DFT results

Within vdW-DF-cx, rhombohedral FeKF6 (No. 148) (at the lattice parameters of KOsF6) is found to have a hole mass (harmonic mean over directions) of 4.059 m_e and a largest spin moment on one atom of 2.289 μB. tetragonal MnLi2SiSe4 (No. 82) was studied in r²SCAN, where its formation energy equals -1.02 eV per atom. Within PBEsol, orthorhombic Pd4Pt3Fe4Mn (No. 47) (remark: not the ground state; doubtful: it relaxed to a cell whose proportions differ from the given one's by over 8%; without LO-TO splitting) is found to have a highest zone-center phonon of 256 cm⁻¹. Within CHGNet 0.3.0 (machine-learned potential), ZrFeCo4 (F-43m) (-1.2% biaxial strain in the (001) plane) is found to have a volume of 12.7 Å³ per atom. monoclinic HgSn4PbSe6 (No. 10) was studied in MS-PBEl, where its volume equals 27.2 Å³ per atom. Within LDA+U, Cd2Hg2SSe3 (P3m1) is found to have a theoretical band gap of 0.00 eV. Nb7Sn (I4/mmm) (+2.4% biaxial strain in the (110) plane) was studied in HSE06, where its theoretical band gap equals 0.00 eV. tetragonal PdNiPt5Si2 (No. 119) (+1% equibiaxial strain in (001), other strain components zero) was studied in r²SCAN, where its density of states within about 0.2 eV of the Fermi level equals 0.654 states/eV per atom, its energy relative to the unstrained cell equals 4.289 meV/atom and its mean in-plane stress, positive in tension equals 4.133 GPa.